formula; space group; case; method; remark; result
ScAuZr2O6; I-42m; -; SevenNet-l3i5 (machine-learned potential); without LO-TO splitting; highest phonon wavenumber at q = 0 (without LO–TO splitting) 759 cm⁻¹
AlBNAs; P-6m2; lattice fixed to that of AlBNP; rVV10; -; softest optical mode frequency at q = 0 (negative if unstable) -181.6 cm⁻¹
Sr3LaV2O9; P63/mmc; -; PBE+U; -; highest spin moment of any atom 0.480 μ_B
ordered Sn0.5Ge0.5; P63/mmc; -; WC; -; "transverse wave speed c_T in a polycrystalline solid 1.606 km s⁻¹; Debye temperature from elastic constants 185.2 K"
ordered Ge2.5Si0.5N4; I-4; -; DFT (PBE); doubtful; ΔE_f -0.09 eV atom⁻¹
Cd4P6ICl; C2; +1.6% biaxial strain in the (010) plane, other dimensions held; PBE0@PBE; -; calculated energy band gap 2.49 eV
InGaPAs; P3m1; -; DFT (PBEsol); -; atomic volume 24.0 Å^3/atom
ordered Hf0.25Ti0.75O2; Immm; (001) biaxial strain, ε = +1.2%; DFT (PBE); doubtful; m_e* 1.09 m_0
PdAuAg2; Pmm2; -3% (001) biaxial strain, out-of-plane dimension fixed; r²SCAN+rVV10; doubtful: the k-mesh, or the interpolation on it, may be too coarse; "D(E) averaged from about 0.2 eV below to about 0.2 eV above E_F 0.265 states/eV per atom; average v_F 10.32 10⁵ m/s"
Cu2ZnSnO4; P-3m1; -; SevenNet-l3i5 (machine-learned potential); without LO-TO splitting; highest phonon wavenumber at q = 0 (without LO–TO splitting) 745 cm⁻¹
La2FeO4; Cmce; -; PBE+U; -; highest spin moment of any atom 3.670 μ_B
WO3 (tungsten trioxide); Pm-3m; (001) biaxial strain, ε = +2.4%; DFT (PBEsol); without LO-TO splitting; highest phonon wavenumber at q = 0 (without LO–TO splitting) 573 cm⁻¹